| crystal | symmetry | system | functional | remark | result |
|---|---|---|---|---|---|
| amorphous HfO2 on an amorphous Al2O3 substrate | - | O atom (bonded to 3 Hf at 2.03 to 2.12 Å; 2.8 Å from the defect's centre; 5.8 Å into the amorphous HfO2 from the interface) at interstitial H (charge -1; 4.2 Å into the amorphous HfO2 from the interface) in a stack | PBEsol ΔSCF on HSE06 geometries | atoms' shifts narrowly missed their lab check; one small model of the interface; includes a wider rearrangement of the stack | O 1s core-level shift with respect to the mean binding energy in the interior of a-HfO2 without the defect -0.26 eV; ΔE_init(O 1s) relative to the mean binding energy inside defect-free a-HfO2 -0.31 eV; O 1s binding energy shift arising from final-state effects, relative to the average line inside the amorphous HfO2 in the absence of the defect 0.05 eV |
| clean RuAl(110) | - | surface Al atom (bonded to 6 Ru and 4 Al, and to Cl of the adsorbate; level with the adsorbate-free surface's top heavy atom) beside reacted AlMe2Cl (split into C2H6Al (on Ru) and Cl (on Al and Ru)), coverage 1.00 per nm² | PBEsol ΔSCF on r²SCAN+rVV10 geometries | its lab check passed, but had no case like this; other products may be lower | Al 2p3/2 CLS relative to the substrate component 0.76 eV |
| alpha-quartz silicon dioxide | - | Zn_Si | r²SCAN | the spin is unsure | number of singly occupied orbitals in the 0 charge state 2; number of singly occupied orbitals in the -1 charge state 1; number of singly occupied orbitals in the -2 charge state 0.0 |
| an isolated pair of neutral Mg and Pb atoms | - | lowest electronic state found, head-on collision, by centre-of-mass energy | scalar-relativistic ωB97M-V | not checked against measurements | minimum internuclear distance at a collision energy of 300 eV 0.812 angstrom; minimum internuclear distance at a collision energy of 1000 eV 0.566 angstrom; minimum internuclear distance at a collision energy of 3000 eV 0.3919 angstrom |
| 4H-SiC | P63mc | Ni on C's site, 4H polytype, quasi-cubic (k) C site, charge +2, Ni relaxed off the site, like an interstitial beside a vacancy, no free-carrier scattering, 1e20 defects/cm³ | HSE06 (partly with r²SCAN force constants) + T-matrix and Boltzmann transport | the same calculation in r2SCAN missed its lab check on dopants that give free carriers; the defect's scattering is probably a little low; from a small supercell, whose images affect the defect strongly | average phonon-defect scattering rate at 2 THz due to force-constant changes only 0.66 ns⁻¹; average phonon-defect scattering rate at 3 THz due to force-constant changes only 6.0 ns⁻¹; average phonon-defect scattering rate at 4 THz due to force-constant changes only 76 ns⁻¹; average phonon-defect scattering rate at 6 THz due to force-constant changes only 86 ns⁻¹; average phonon-defect scattering rate at 8 THz due to force-constant changes only 140 ns⁻¹; average phonon-defect scattering rate at 12 THz due to force-constant changes only 140 ns⁻¹ |
| loss of one Cl atom from adsorbed Ti(NH3)Cl3 to the N/Ti-terminated TiN(100) surface, leaving Ti(NH3)Cl2* and Cl* | - | - | r²SCAN+rVV10//rev-vdW-DF2 | the same calculation in rev-vdW-DF2 missed its lab check | intrinsic activation energy of the surface step, from the adsorbed reactant 0.83 eV |
| zinc(II) oxide | - | (Va_Zn–N_O) defect complex, charge -2, spin 1/2, about Cs symmetry, nucleus: O with 4 Zn at 1.95 to 1.99 Å, 3.26 Å from the atom with the most spin, mean of 2 alike | PBEsol on HSE06 geometries | - | isotropic part of the ¹⁷O hyperfine tensor 2.72 MHz; oxygen-17 anisotropic hyperfine constant b, defined by A∥ = a + 2b -0.17 MHz; ¹⁷O quadrupolar coupling constant CQ 0.52 MHz; spin-up minus spin-down electron count in the atom's Voronoi cell -0.002 electrons |
| the gas-phase reaction SnMeF3 → SnMeF2 + F | - | - | a collision-limit estimate on PBE0-D3(BJ) | not checked against measurements | log10 of an upper bound on the high-pressure rate constant in s⁻¹ at 200 °C -33.2; log10 of an upper bound on the high-pressure rate constant in s⁻¹ at 300 °C -24.3; log10 of an upper bound on the high-pressure rate constant in s⁻¹ at 400 °C -18.1 |
| H-passivated Si(100)-2×1 with each dimer atom bonded to one H | - | reaction MoCp2H2 → MoH(C5H5)2* + H* (opening one of the surface's Si-Si bonds; MoCp2H2 = bis(cyclopentadienyl)dihydridomolybdenum), 1.18 nm² cell, gas at 10 Pa | transition-state theory on HSE06-D3(BJ)//r²SCAN+rVV10 | r2SCAN+rVV10 missed its lab check on sticking probabilities; the product can fall back, so it assumes a further step that takes 1 s | log10 of the site-normalized net reaction rate in s⁻¹ at 150 °C, with competing channels neglected -10.6; log10 of the site-normalized net reaction rate in s⁻¹ at 250 °C, with competing channels neglected -8.8; log10 of the site-normalized net reaction rate in s⁻¹ at 350 °C, with competing channels neglected -8.9; log10 of the site-normalized net reaction rate in s⁻¹ at 450 °C, with competing channels neglected -9.5 |
| gas-phase reaction MgHCl → MgCl + H | - | - | ωB97M-V//PBE0-D3(BJ) | not checked against measurements | bond dissociation enthalpy, ΔH_298 299.3 kJ mol⁻¹; Gibbs free energy of reaction at 298 K and 1 bar 267 kJ mol⁻¹; Gibbs free energy of reaction at 500 K and 1 bar 245 kJ mol⁻¹; Gibbs free energy of reaction at 700 K and 1 bar 222 kJ mol⁻¹ |
| AlN | P63mc | wurtzite structure, under a constant hydrostatic pressure of 4 GPa, in tension along [2-1-10], other stresses relaxed, stress and strain counted from the hydrostatic state | GGA-PBEsol | not checked against measurements | theoretical tensile strength, taken at the first true-stress peak 29.0 GPa; nominal tensile strain at the stress maximum 14.2 % |
| Hf(MeCp)2Me(OMe) adsorbed on bare β-Mo2N(001) | - | coverage 0.69 per nm², intact | rev-vdW-DF2 | partly dissociated, with a bond stretched by over 18%; the surface is metastable, as it has a lower form; at best metastable, as a reacted form is lower in r2SCAN+rVV10 | shortest adsorbate–surface Hf–N distance 2.17 angstrom |
| titanium monosilicide | Pnma | off-center substitutional F at the Ti site | r²SCAN + defect scattering theory | not checked against measurements; only the initial slope, as a whole at.% may add far less; another form has nearly the same energy | average residual resistivity per at.% over crystal directions, dilute limit 97.0 μΩ cm per at.%; residual resistivity increase per at.% of defects along [100], dilute limit 106 μΩ cm per at.%; dilute-limit defect resistivity per at.% for current along b 92.5 μΩ cm per at.%; out-of-plane (c-axis) residual resistivity per at.%, dilute limit 92.3 μΩ cm per at.% |
| individual Sb atom on the (110) surface of Ta | - | unreacted with the surface | GGA-PBEsol | the same calculation in r2SCAN+rVV10 missed its lab check | adatom binding energy Eb, free-atom reference (positive = bound) 4.81 eV |
| niobium metal | Im-3m | Ru_i | r²SCAN | - | q_Bader(Ru) -1.53 e; μ(Ru) 0.0 μ_B; Ω_rel 22.9 Å^3; shortest ruthenium-niobium distance 2.32 angstrom |
| Si0.5Ge0.5(100)-(2×1), with one H on each dimer atom | - | band of the bend of GeH bonded to Ge and two Si (2 modes per cell) at the reacting site before the step Si-H* + HfCl4 → Si-HfCl3* + HCl, 1.2 nm² cell | rev-vdW-DF2 | not checked against measurements; one random arrangement of the alloy | out-of-plane IR intensity per cell 0.3 km/mol |
| SiO2/4H-SiC (polar faces) | - | Si atom (bonded to 3 O at 1.71 to 1.84 Å; 0.0 Å from the defect's centre; 4.7 Å into the amorphous SiO2 from the interface at the Si face (0001) of 4H-SiC) at a Si dangling bond (backed by three O) (charge -1; 4.7 Å into the amorphous SiO2 from the interface at the Si face (0001) of 4H-SiC) in a stack | HSE06 ΔSCF | atoms' shifts narrowly missed their lab check; one small model of the interface; the frozen core made Si's shifts 12% too large in test molecules; includes this model's interface dipole | shift in the silicon 2p core-electron binding energy from its mean inside the pristine 4H-SiC -1.19 eV |
| monoclinic hafnia | - | Co_Hf, in its lowest form at each charge | r²SCAN | the supercell may bias an open shell's anisotropy; not checked against measurements | min eig(Pij), elastic dipole tensor, q = -2, EF − E_VBM = 0 (positive for expansion) -2.2 eV; second-largest principal value of the elastic dipole tensor Pij at q = -2 with the Fermi level at the valence band edge (positive sign for expansion) 0.2 eV; largest principal value of the elastic dipole tensor in charge state -2 with the Fermi level at the VBM (positive for lattice expansion) 7.9 eV |
| amorphous In-Ga-Zn-O (In:Ga:Zn = 2:3:1) | - | Zn atom (bonded to 4 O; 3.53 Å from the defect) at an O vacancy (charge 0; the missing O was bonded to 1 In and 3 Ga; nearest metals In at 1.8 Å, Ga at 2.0 Å, Ga at 2.3 Å, Ga at 2.3 Å and Zn at 3.5 Å) | r²SCAN | such values missed their lab check; a learned potential made the glass | electric quadrupole interaction constant C_Q(⁶⁷Zn) 23.6 MHz; EFG asymmetry parameter η 0.34 |
| gaseous SnCl(OH) | - | name: chloro(hydroxo)tin | ωB97X-D3(BJ) | - | harmonic frequency 1 of 6 (lowest to highest) 166 cm-1; harmonic frequency 2 of 6 (lowest to highest) 350 cm-1; harmonic frequency 3 of 6 (lowest to highest) 461 cm-1; harmonic frequency 4 of 6 (lowest to highest) 629 cm-1; harmonic frequency 5 of 6 (lowest to highest) 762 cm-1; harmonic frequency 6 of 6 (lowest to highest) 3870 cm-1 |
| reaction Rh(EtCp)(chd)* + O* → Rh(cyclo[C(CHCH3)CHCHCHCH])(chd)* + OH* on Rh(211) | - | chd: 1,3-cyclohexadiene | RPBE//rev-vdW-DF2 | this method puts whole depositions too far uphill | reaction energy with each species adsorbed separately -1.38 eV |
| aqueous [Ga(HO2)(H2O)5]²⁺ | - | octahedral, singlet, ligand bound by 1 O, protonated at O; ligand, in any protonation state: peroxide | B3LYP-D4/C-PCM with no outer waters | - | max. harmonic vib. freq. 3791 cm-1 |
| loss of one H atom from adsorbed CH3N(CH2)CH2CHN(C)CH3 to the Al/Co-terminated CoAl(110) surface, leaving CH3N(C)CHCH2N(CH2)CH2* and H* | - | - | rev-vdW-DF2 | this method missed its lab check | intrinsic activation energy of the surface step, from the adsorbed reactant 0.65 eV |
| amorphous InGaZnO4 generated with a cooling rate of 3 K/ps | - | Ga atom (neighbours O at 1.82, 1.82, 1.84 and 1.87 Å; nearest metal Zn at 2.99 Å), defect-free, quenched sample 5 | LAK ΔSCF on r²SCAN geometries | not checked against measurements; a learned potential made the glass | Ga 2p XPS binding energy shift vs. the mean over Ga atoms in the defect-free film -0.54 eV |